Simulation summary

When C on O's site next to Ga on Al's site in α-Al2O3 (space group R-3c) (charge +3, C1 symmetry) is calculated with RPBE at r²SCAN's lattice, the average C–O bond length over 2 bonds to the defect C is 1.428 Å.